[DFT (PBE)] GeSnO4 (#14), +0.8% equibiaxial strain in (001): lowest zone-centre optic mode frequency (negative when imaginary) = 127.2 cm⁻¹
[DFT (PBE)] V2PBr (#38), 2.5 GPa: net spin moment = 0.16 μ_B/atom
[HSE06@PBE] Pb2CaMoO6 (#225): calculated band gap = 3.51 eV
[SCAN] PbAl2SnO6 (#146) (remark: doubtful: it includes the strain energy of another functional's geometry): formation enthalpy = -2.32 eV per atom